DFT results

According to r2SCAN meta-GGA, O-site N near the a-HfO₂/a-In₂O₃ interface (2.3 Å into the amorphous In2O3 from interface 1) (remark: one site in one model; one charge is only metastable; the glass itself may hold the carrier; includes a wider rearrangement of the stack; the same calculation in HSE06 missed its lab check) has an ε(+4/+3) − E_VBM, a-In₂O₃ of 1.43 eV, an ε(+2/+1) − E_VBM, a-In₂O₃ of 1.36 eV, an ε(+2/-1) − E_VBM, a-In₂O₃ of 1.26 eV, an ε(+1/0) − E_VBM, a-In₂O₃ of 1.23 eV and an ε(0/-1) − E_VBM, a-In₂O₃ of 1.20 eV.